DFT results

r²SCAN+rVV10//rev-vdW-DF2 run on the reaction HCOOH* + F* → HCOO* + HF* on Mo(321) (remark: not checked against measurements) finished: reaction energy (each species adsorbed separately) = 0.88 eV
optB88-vdW//rev-vdW-DF2 run on dissociation of adsorbed CH3CH2NHCH3 into adsorbed CH3CHNHCH3 and H on Rh(111) (remark: not checked against measurements) finished: reaction energy (each species adsorbed separately) = -0.13 eV
ωB97M-V//r²SCAN+rVV10 run on amorphous SiO2 with 4.1×10¹⁴ OH/cm², reaction O-H* + MoO2Br2 → O-MoOBr2(OH)*, simulation cell cross-section 1.45 nm² (remark: not checked against measurements; one patch of a glass that a learned potential made; the slab has a lower form) finished: reaction energy (from the separated reactants to the adsorbed products) = -0.15 eV
optB88-vdW//rev-vdW-DF2 run on reaction TiCpCl3* + SiCl3* → TiCpCl2* + SiCl4* on Si-terminated C54-TiSi2(111) (remark: this method puts whole depositions too far uphill) finished: reaction energy (each species adsorbed separately) = 0.46 eV